{"formula": "Rb5RhTeO2", "sg": "P4/mmm", "case": "on the lattice of Rb5RhSeO2", "xc": "HSE06", "highest spin moment of any atom [μ_B]": 1.456}
{"formula": "SmOF", "sg": "P4/nmm", "xc": "r2SCAN", "highest spin moment of any atom [μ_B]": 4.840}
{"formula": "CaFeSb2O6", "sg": "R3", "xc": "AK13", "highest spin moment of any atom [μ_B]": 3.709}
{"formula": "Mn4SnSb3", "sg": "P-6m2", "case": "spins parallel", "xc": "LDA", "highest spin moment of any atom [μ_B]": 2.427}
{"formula": "CsMnFeO6", "sg": "P-31m", "xc": "HSE06", "remark": "not the ground state", "highest spin moment of any atom [μ_B]": 2.542}
{"formula": "Rb3CrO8", "sg": "I-42m", "case": "on the lattice of K3CrO8", "xc": "r2SCAN", "highest spin moment of any atom [μ_B]": 1.265}
{"formula": "manganese sulfide", "sg": "P6_3mc", "xc": "HSE12s", "remark": "not the ground state", "highest spin moment of any atom [μ_B]": 4.603, "measured": "ordered moment 5 μB (wurtzite, for Mn)"}
{"formula": "BaMnSb2O8", "sg": "C2/m", "xc": "r2SCAN", "highest spin moment of any atom [μ_B]": 2.806}
{"formula": "MoTlOCl4", "sg": "C2", "xc": "mBEEF", "highest spin moment of any atom [μ_B]": 0.870}
{"formula": "SrFeRuO6", "sg": "P-31m", "xc": "PBEsol", "remark": "doubtful: two programs disagree under PBEsol", "highest spin moment of any atom [μ_B]": 2.095, "energy per atom referenced to the P312 atomic arrangement [meV per atom]": 42.36}
{"formula": "MgVSe2", "sg": "C2/m", "xc": "HSE06", "highest spin moment of any atom [μ_B]": 2.640}
{"formula": "MnMoAs2", "sg": "Pmn2_1", "case": "spins up-down-up-down", "xc": "PBEsol", "highest spin moment of any atom [μ_B]": 2.367, "energy difference ΔE with respect to the FM-initialised solution [meV per Mn atom]": 166.9, "density of electronic states g(E) within roughly 0.4 eV on either side of the Fermi level [states/eV per atom]": 0.797}
{"formula": "PrBiSe3", "sg": "Cmcm", "xc": "HSE06", "highest spin moment of any atom [μ_B]": 1.918}
{"formula": "Y2CoMnO6", "sg": "R-3", "xc": "HSEsol", "highest spin moment of any atom [μ_B]": 3.259}
{"formula": "BaMnOsO6", "sg": "P312", "case": "-4.5% biaxial strain in the (0001) plane", "xc": "PBEsol", "remark": "doubtful", "highest spin moment of any atom [μ_B]": 2.381, "strain energy per atom [meV per atom]": 29.65, "mean biaxial stress (tension positive) [GPa]": -10.05}
{"formula": "manganese disulfide", "sg": "P6_3mc", "case": "spins parallel", "xc": "MS-PBEl", "highest spin moment of any atom [μ_B]": 2.971, "measured": "MnS2 (Pa-3): ordered moment 5 μB (for Mn, 4.2 K)"}
{"formula": "Sr2RuAlO6", "sg": "Fm-3m", "case": "+2% biaxial strain in the (001) plane", "xc": "r2SCAN", "remark": "not the ground state", "highest spin moment of any atom [μ_B]": 1.971, "strain energy per atom [meV per atom]": 8.948, "mean biaxial stress (tension positive) [GPa]": 6.274}
{"formula": "EuPd3In3", "sg": "Pmmn", "xc": "PBE+U", "highest spin moment of any atom [μ_B]": 6.740}
{"formula": "Li2FeBr5", "sg": "Cm", "xc": "vdW-DF-cx", "highest spin moment of any atom [μ_B]": 3.727}
{"formula": "Sr3MgFe2O9", "sg": "P-3m1", "case": "-4.5% biaxial strain in the (0001) plane", "xc": "PBEsol+U", "highest spin moment of any atom [μ_B]": 2.958}
{"formula": "SnMn4Se2Te3", "sg": "I-4m2", "xc": "mBEEF", "highest spin moment of any atom [μ_B]": 4.514}
{"formula": "Pu2SOF2", "sg": "P-4m2", "case": "P-4m2 order with 67% unlike pairs", "xc": "HSE12", "highest spin moment of any atom [μ_B]": 4.530}
{"formula": "Ba5Mn5O13", "sg": "P4/m", "case": "on the lattice of Sr5Mn5O13", "xc": "HSE06", "highest spin moment of any atom [μ_B]": 3.343}
{"formula": "LiMgFeO3", "sg": "Imm2", "case": "+0.75% uniaxial strain along [001]", "xc": "HSE06", "highest spin moment of any atom [μ_B]": 4.165}